Simulation summary

Q: What does LDA on PBEsol geometries give for randomly placed Ta atoms on Mo sites in Mo (Im-3m) (6.0 per 100 lattice sites)?
A: The density of states at the Fermi level is 0.52 states/(eV atom).

Q: What does r²SCAN give for a free-standing (100) slab, 1.34 nm thick, of TaC (Fm-3m) (6-atomic-layer-thick film)?
A: The density of states at the Fermi level is 0.252 states/(eV atom).

Task: estimate the GGA-PBEsol result for tungsten atoms randomly occupying aluminum lattice sites in NiAl (Pm-3m) (24% of Al sites, equivalent to 11.8 per 100 total lattice sites).
Answer: density of states at the Fermi level 0.58 states/(eV atom)

Q: What does GGA-PBEsol give for gallium atoms randomly occupying aluminum lattice sites in Al (Fm-3m) (defect-to-lattice-site ratio 25.0:100) (remark: a cell changed shape, which a film might not allow)?
A: The density of states at the Fermi level is 0.41 states/(eV atom).

Task: estimate the RPBE on rescaled r²SCAN geometries result for a freestanding 0.56-nm-diameter nanowire oriented along the [110] direction of Al3Hf (I4/mmm) (D0_22, 8-atom repeat unit (Al6Hf2)) (remark: partly reconstructed from the ideal cut; functionals differ widely on its moments).
Answer: density of states at the Fermi level 0.541 states/(eV atom)

Task: estimate the RPBE on rescaled r²SCAN geometries result for a freestanding 0.46-nm-diameter nanowire oriented along the [0001] direction of Ta2N (P-3m1) (6 atoms/cell, cell formula Ta4N2).
Answer: density of states at the Fermi level 0.666 states/(eV atom)

Task: estimate the PBEsol on rescaled r²SCAN geometries result for a free-standing 1.88 nm thick (001) film of IrSi (Pnma) (24 atomic layers, both faces Si-terminated and cut 0.89 Å above the next Ir layer).
Answer: density of states at the Fermi level 0.419 states/(eV atom)

Task: estimate the PBEsol + non-self-consistent spin-orbit coupling on rescaled r²SCAN geometries result for a free-standing (001) slab, 3.66 nm thick, of Al3Zr (I4/mmm) (D0_23 structure, 25-layer slab, both surfaces Al-terminated, cut plane 2.14 Å above the next mixed Al/Zr layer).
Answer: density of states at the Fermi level 0.359 states/(eV atom)

Task: estimate the r²SCAN result for a free-standing (0001) slab, 0.72 nm thick, of TaN (P-6m2) (5 atomic planes, Ta termination on each side, ordered F adsorption on the top surface at 6.7 atoms nm⁻²) (remark: magnetic here, unlike the bulk, perhaps spuriously; functionals differ widely on its moments; not relaxed again in its lowest spin state; another spin state competes).
Answer: density of states at the Fermi level (per atom of the conductor) 0.306 states/(eV atom)

Task: estimate the GGA-PBEsol result for Si lattice sites left vacant at random in CoSi (P2_13) (12% Si-site defects, equivalent to 6.2 in every 100 lattice sites, spins initialized ferromagnetically) (remark: not fully relaxed).
Answer: density of states at the Fermi level 0.79 states/(eV atom)

Task: estimate the r²SCAN result for a free-standing (10-10) slab, 1.17 nm thick, of Pd2Al3 (P-3m1) (10 atomic layers, symmetric Al termination).
Answer: density of states at the Fermi level 0.221 states/(eV atom)

Task: estimate the GGA-PBEsol result for titanium atoms randomly occupying tungsten lattice sites in W (Im-3m) (defect-to-lattice-site ratio 12.0:100).
Answer: density of states at the Fermi level 0.39 states/(eV atom)